Computed values

When H2O adsorbed on a full inhibitor layer of butylphosphonic acid (bound by BuPO3H2 + OH* → PC4H10O3* + H2O; 5.4 per nm²) on amorphous Al₂O₃ surface with an OH density of 7.2 nm⁻² (10 Pa gas pressure, 1.11 nm² cell) is calculated with transition-state theory on rev-vdW-DF2//r2SCAN+rVV10 (remark: r2SCAN+rVV10 missed its lab check on layers' densities and losses; one patch of a glass that a learned potential made; the reference surface relaxed to a lower form; the slab has a lower form), the lg θeq for molecular adsorption at 250 °C, with no reactions considered is -8.5.

We ran r2SCAN+rVV10 on rescaled r2SCAN geometries on a neutral Nb vacancy in Nb (Im-3m) (remark: not checked against measurements) and found that its E_f is 3.0 eV. Measurements on Nb (bcc, Im-3m) find a vacancy formation energy of 2.5 eV.

We ran rev-vdW-DF2 on an ordered monolayer of the phosphonic acid C18H39O3P (R-PO(OH)2 → RPO3H* + ½ H2, R = octadecyl) on clean gold (111) surface (remark: this kind of calculation missed its lab check; without the herringbone reconstruction) and found that its grafting density σ with minimum energy per molecule (σ = 3.43, 3.92 or 4.58) is 4.58 molecules/nm².

We ran HSE06 on r2SCAN geometries on an O atom (bonded to 2 In and 1 Ga at 1.88 to 2.14 Å) in amorphous oxide of In and Ga in the atomic ratio 1:1 (pristine, quenched model 3) (remark: such values missed their lab check; a learned potential made the glass) and found that its ¹⁷O quadrupolar coupling constant C_Q is 5.89 MHz.

We ran DFT (PBEsol) on structurally amorphous Mo₅₀Al₅₀ (melt-quench model) (remark: a learned potential made the glass) and found that its representative Al-to-nearest-Al distance is 2.60 Å, its typical distance from Al to its nearest Mo neighbor is 2.61 Å and its representative Mo-to-nearest-Mo distance is 2.56 Å.

When the reaction CH3CH2C* → CH3CHC* + H* on Co/Si-terminated CoSi(100) is calculated with rev-vdW-DF2 (remark: this method missed its lab check), the activation energy (Ea) relative to the adsorbed reactant state is 0.73 eV.

When the gas-phase reaction Ga(SiCl3)Cl2 → GaCl2 + SiCl3 is calculated with a collision-limit estimate on PBE0-D3(BJ) (remark: not checked against measurements), the log10 of the upper limit to the high-pressure-limit rate constant (s⁻¹) at 200 °C is -10.6, the log10 of the upper limit to the high-pressure-limit rate constant (s⁻¹) at 300 °C is -5.4 and the log10 of the upper limit to the high-pressure-limit rate constant (s⁻¹) at 400 °C is -1.8.

We ran r2SCAN-D4//ωB97X-D3(BJ) on the gas-phase ion-pair formation e⁻ + Ir(iPr-amd)(CO)2 → Ir(iPr-amd)(CO)⁻ + CO⁺ + e⁻ (iPr-amd: N,N'-diisopropylacetamidinato) (remark: not checked against measurements) and found that its minimum energy thermochemically required for the reaction at 0 K is 15.64 eV.

We ran LAK on r2SCAN geometries on an H atom (of a hydroxyl; nearest O at 1.017 and 1.50 Å; its O has Zn at 1.96 Å (which has 4 O), Zn at 2.03 Å (5 O), Zn at 2.07 Å (5 O)) at interstitial H (charge +1; as a hydroxyl; nearest metals Zn at 2.2 Å, Zn at 2.4 Å, Zn at 2.5 Å, In at 2.6 Å and In at 2.7 Å) in amorphous oxide of In and Zn in the atomic ratio 1:1 (remark: such values missed their lab check, which had only other elements; a learned potential made the glass; includes a lasting rearrangement of the glass) and found that its ²H QCC (C_Q) is 0.145 MHz and its quadrupolar asymmetry is 0.06.

When the carbon-vacancy pair (C_Si–V_Si) in Si (charge -2, C1 but nearly Cs symmetry, local vibrational mode: the 2nd highest of 2) is calculated with HSE06 at r2SCAN's lattice (remark: the ground state's spin is unsure), the harmonic frequency calculated in the 64-atom host supercell with one k-point is 762 cm-1.

When vanadium (V, which isn't a vacancy) on Si's site in beta-Si3N4 (P63/m) (net spin 1 μB at charge 0 and 2 μB at charge -1) is calculated with HISS (remark: such values missed their lab check), the reorganization energy in charge state 0, from the optimized geometry of charge state -1 is 0.87 eV, the Huang-Rhys parameter for charge state 0, from the relaxed geometry of charge state -1 is 11, the effective harmonic phonon energy of the q = 0 potential energy curve in the 0/-1 configuration coordinate diagram is 75 meV, the reorganization energy in charge state -1, from the optimized geometry of charge state 0 is 0.89 eV, the Huang-Rhys parameter for charge state -1, from the relaxed geometry of charge state 0 is 11 and the effective harmonic phonon energy of the q = -1 potential energy curve in the 0/-1 configuration coordinate diagram is 72 meV.

When an AbA–CbC bilayer heterostructure with MoSe₂ beneath H-WSTe (atomic planes S, W, Te from the top down) (registry given bottom first, anions in caps, strained to a shared lattice constant a) is calculated with HSE06-D3(BJ) on r2SCAN+rVV10 geometries (remark: not checked against measurements), the electrostatic potential offset between vacuum plateaus (top minus bottom) is -1386.3 mV.